| crystal | symmetry | case | experiment | theory | remark | formation energy per atom [eV atom⁻¹] |
|---|---|---|---|---|---|---|
| CeIn₃ | #221 | geometry: r2SCAN | formation enthalpy = -47.88 kcal/mol (AuCu3 type, 298 K, DTA) | RPA | from fcc In | -0.50 |